DFT results

SrCuSb (space group P63/mmc), -2% uniaxial strain along [0001]
functional: r2SCAN
energy difference ΔE with respect to the unstrained lattice: 2.227 meV per atom
uniaxial stress σ (positive in tension): -1.311 GPa

Ga5AlN5P (space group P3m1), +1.5% biaxial strain in the (0001) plane
functional: PBE
V/N: 13.2 Å3/atom